First-principles data

## amorphous SiO2 with 4.1 OH per nm², reaction Ru(tmm)(CO)3 → Ru(tmm)(CO)2* + CO (Ru(tmm)(CO)3 = tricarbonyl(trimethylenemethane)ruthenium) at a full inhibitor layer of butyltrihydroxysilane (bound by Si(nBu)(OH)3 + H* → SiC4H11O2* + H2O; 2.8 per nm²), less one molecule per cell,, 1.45 nm² cell, gas at 10 Pa
transition-state theory on optB88-vdW//r2SCAN+rVV10 results
remark: not checked against measurements; one patch of a glass that a learned potential made; the slab has a lower form; with estimated vibrations
log10 of the net rate per site in s⁻¹, ignoring competing reactions (150 °C): -11.8
log10 of the net rate per site in s⁻¹, ignoring competing reactions (250 °C): -9.8
log10 of the net rate per site in s⁻¹, ignoring competing reactions (350 °C): -8.5